Simulation summary

Sr₂Cu₂ZrS₅ (#12), at T = 300 K / r2SCAN / median speed of the phonons responsible for heat conduction along the hardest heat-flow direction 1.5 km s⁻¹ / median τ of heat-carrying phonons along the direction of lowest κ 8.5 ps
TlCuHfS₃ (#63), at T = 300 K / r2SCAN / median speed of the phonons responsible for heat conduction along the hardest heat-flow direction 1.3 km s⁻¹ / median τ of heat-carrying phonons along the direction of lowest κ 13 ps
Sr2ZnSbP (P21/m), at 300 K / r²SCAN+rVV10 / median speed of heat-carrying phonons along the highest-κ direction 1.6 km s⁻¹ / median relaxation time of heat-carrying phonons along the highest-κ direction 8.5 ps
RuO(PO4) (C2/c), at 600 K / r2SCAN / median speed of heat-carrying phonons along the highest-κ direction 3.3 km s⁻¹ / median relaxation time of heat-carrying phonons along the highest-κ direction 1.8 ps